Simulation summary

We ran LDA on r²SCAN geometries on the (0001) I2 intrinsic stacking fault in hexagonal CdS (cadmium sulphide) (P63mc) (ε_xx = ε_yy = −2%, with x and y in the plane) (remark: not checked against measurements) and found that its planar fault energy is 3.4 mJ/m².